interfacial Se_Si in the graded model of SiO2 on Si(001), areal density 0.42 × 10¹⁴ cm⁻² by r2SCAN (remark: another sort of site lies lower; an idealized interface; this method failed its lab check) -> E(impurity at interface) − E(impurity in bulk Si) -0.80 eV, upward shift of the SiO2 band edges relative to silicon caused by the dopant -0.01 eV
P-4m2 Si3Ge(110) [diamond structure (100)] on P63mc ZnO(11-20) by r²SCAN+rVV10 -> work of separation W_sep 2.71 J/m², minimum interfacial distance 1.63 Å, interface dipole -0.04 eV
F interstitial at the TiSi(010)/Si(110) interface, areal density 1.59 × 10¹⁴ cm⁻² by HSE06 (remark: another sort of site lies lower; the contact is strongly strained; an idealized interface; the same calculation in r2SCAN failed its lab check) -> E(impurity at interface) − E(impurity in bulk Si) -1.79 eV, energy to transfer the dopant from the TiSi interior to the interface -3.19 eV, relative solute energy in bulk TiSi (solute in bulk Si taken as zero) 1.40 eV
CdSe0.25S0.75/MgTe0.125Se0.875 heterostructure grown on InP(001) by HSE06 with spin–orbit coupling -> CBO (MgTe0.125Se0.875 relative to CdSe0.25S0.75) 1.242 eV, VBO (CdSe0.25S0.75 relative to MgTe0.125Se0.875) -0.050 eV, computed Eg(CdS0.75Se0.25) 1.848 eV, computed Eg(MgSe0.875Te0.125) 3.040 eV